Computed values

MS1 predicts that a neutral Cu vacancy (next to 8 Al and 3 Pt) in PtNiCu2Al6 in P3m1 (30-atom cell, from the pure elements) (remark: doubtful: it includes the strain energy of another functional's geometry) has a formation enthalpy of 0.85 eV. r2SCAN+D3(BJ)-ATM gives a neutral S vacancy defect (site 2 of 4) in a sheet of ScPS4 (36-atom supercell, elemental reference states) a formation enthalpy of 1.48 eV. optB88-vdW gives a neutral Se-on-Te antisite (site 5 of 6) in BiSb5Se3Te6 in P3m1 (45-atom cell, from the pure elements) (remark: doubtful: it includes the strain energy of another functional's geometry) a formation enthalpy of -0.26 eV. DFT-r2SCAN predicts that a neutral Zn vacancy defect in ZnTi3O in Cmcm (30-atom supercell, elemental reference states) has a formation enthalpy of 2.34 eV. MS-PBEl predicts that a neutral Ta vacancy defect in Pd9Ta2Mg in P4/mmm (24-atom supercell, elemental reference states) (remark: doubtful: it includes the strain energy of another functional's geometry) has a formation enthalpy of 3.24 eV. DFT-HSE06 gives a neutral Al vacancy (next to 2 As and 2 P) in Al4PAs2Sb in Amm2 (32-atom cell, from the pure elements) (remark: doubtful: it includes the strain energy of another functional's geometry) a formation enthalpy of 5.10 eV. DFT-PBEsol gives neutral Cs on the Au site in AuCsTe in Pmma (24-atom supercell, elemental reference states) a formation enthalpy of -0.18 eV. DFT-r2SCAN predicts that a neutral F interstitial in NbVF6 in Fm-3m (32-atom cell, from the pure elements) (remark: not the ground state; doubtful: the run may have ended in a false, metastable or unconverged electronic or spin state) has a formation enthalpy of -2.13 eV. SevenNet-0 (machine-learned potential) gives a neutral Au vacancy defect (next to 3 Ag and 9 Au) in Ag2Au5 in P-1 (28-atom simulation cell, Ag-rich chemical potentials) a formation enthalpy of 0.38 eV. DFT-PBEsol gives a neutral As vacancy defect (site 3 of 4) in GaIn2As2Sb in Pmm2 (24-atom supercell, elemental reference states) a formation enthalpy of 2.15 eV. mBEEF gives a neutral Ag vacancy defect (next to 11 Ag and 1 Cr) in Ag8Cr in I4/mmm (27-atom simulation cell, Cr-rich chemical potentials) (remark: doubtful: it includes the strain energy of another functional's geometry) a formation enthalpy of 0.70 eV. DFT-r2SCAN gives a neutral As vacancy in Ca5As4P4 in C2/m (26-atom cell, from the pure elements) a formation enthalpy of 2.17 eV. HSE06+D3(BJ) gives a neutral Hf vacancy defect (8-fold site) in ordered HfS0.5Te1.5 in C2/m (36-atom supercell, elemental reference states) (remark: doubtful: it includes the strain energy of another functional's geometry) a formation enthalpy of 6.04 eV. PET-MAD-S 1.6 (machine-learned potential) gives a neutral Cd vacancy (site 1 of 3) in Rb2Cd5As4 in Cmcm (44-atom cell, from the pure elements) a formation enthalpy of 1.39 eV. DFT-PBEsol gives a neutral Sr vacancy defect (site 1 of 2) in Fe2NbSr3O9 in P-3m1 (45-atom supercell, elemental reference states) a formation enthalpy of 6.72 eV. DFT (LDA) predicts that a neutral S self-interstitial in Y2SiS in I41/amd (32-atom supercell, elemental reference states) (remark: doubtful: it includes the strain energy of another functional's geometry) has a formation enthalpy of -0.64 eV.